Computed values

ordered Hf0.5Ti0.5Te2 (P-4m2); MACE-MPA-0 (machine-learned potential); ΔH_f -0.43 eV atom⁻¹
Cd4Al6O12S (I-43m); SevenNet-l3i5+D3(BJ) (machine-learned potential); ΔH_f -2.35 eV atom⁻¹
RuW2NbO8 (Cmmm); DFT-LDA; ΔH_f -2.31 eV atom⁻¹
ScTaPd2Sn2 (R3m); PET-OMat-S (machine-learned potential); ΔH_f -0.55 eV atom⁻¹
MnVAs2Br2 (Pm); r2SCAN meta-GGA (remark: doubtful: it includes the strain energy of another functional's geometry); ΔH_f -0.50 eV atom⁻¹
TaTiCN (P4/mmm); r2SCAN meta-GGA; ΔH_f -1.22 eV atom⁻¹
Co2AgPd2Si5 (P4mm); DFT-LDA (remark: doubtful: it includes the strain energy of another functional's geometry); ΔH_f -0.28 eV atom⁻¹
SnSi2O6 (C222); DFT (PBEsol); ΔH_f -2.35 eV atom⁻¹
Hf2ZrC3 (Cmmm); DFT (PBE); ΔH_f -0.98 eV atom⁻¹
YLuAl2O6 (I-42m); DFT-LDA; ΔH_f -3.65 eV atom⁻¹
TaRuS4 (P2_1/c); revPBE (remark: doubtful: it includes the strain energy of another functional's geometry); ΔH_f -0.36 eV atom⁻¹
ordered Cd0.8Hg0.2Se (I-4); MACE-MPA-0 (machine-learned potential); ΔH_f -0.55 eV atom⁻¹
Fe3SSe2 (P3m1); SevenNet-l3i5 (machine-learned potential); ΔH_f -0.14 eV atom⁻¹
Cs2PtCl3I3 (R3m); DFT (PBEsol); ΔH_f -1.17 eV atom⁻¹
TaVW2 (Pmmm); SCAN; ΔH_f -0.06 eV atom⁻¹
SnPbTi2O6 (P4mm); MACE-MPA-0 (machine-learned potential); ΔH_f -2.48 eV atom⁻¹
ordered AlP0.25As0.5Sb0.25 (Pmm2); DFT (PBEsol); ΔH_f -0.35 eV atom⁻¹
NbMoSe2Te2 (Pm); DFT-LDA; ΔH_f -0.55 eV atom⁻¹
Sr2ZrPbO6 (Fm-3m); DFT (PBEsol); ΔH_f -2.53 eV atom⁻¹
BaInBO3F2 (P-62c); r2SCAN meta-GGA; ΔH_f -2.93 eV atom⁻¹
InAu3O2 (R-3m); SevenNet-0 (machine-learned potential) (remark: doubtful: it relaxed to a cell whose proportions differ from the given one's by over 8%); ΔH_f -0.16 eV atom⁻¹
Ba2ZnReO6 (Fm-3m); DFT (PBE); ΔH_f -2.15 eV atom⁻¹
TaHfN (P31m); r2SCAN meta-GGA; ΔH_f -1.25 eV atom⁻¹
La2ScAlO6 (I4/m); DFT (PBEsol); ΔH_f -3.52 eV atom⁻¹
ordered PtRuGe0.5Si1.5 (Pm); DFT (PBEsol) (remark: doubtful: it includes the strain energy of another functional's geometry); ΔH_f -0.63 eV atom⁻¹
MgZr4O8 (R-3m); DFT (PBEsol); ΔH_f -3.03 eV atom⁻¹
ordered HgS0.75Se0.25 (P3m1); r²SCAN+SOC; ΔH_f -0.25 eV atom⁻¹
SnPtS4 (P2/m); MACE-MPA-0+D3(BJ) (machine-learned potential); ΔH_f -0.50 eV atom⁻¹
V2SSe3 (P-3m1); DFT-LDA (remark: doubtful: it includes the strain energy of another functional's geometry); ΔH_f -0.80 eV atom⁻¹
LaYO3 (P-3m1); DFT (PBEsol); ΔH_f -3.56 eV atom⁻¹
Sn3Zn2O5 (R-3m); DFT-LDA (remark: doubtful: it includes the strain energy of another functional's geometry); ΔH_f -1.24 eV atom⁻¹
SiGe7 (Amm2); DFT-LDA; ΔH_f 0.11 eV atom⁻¹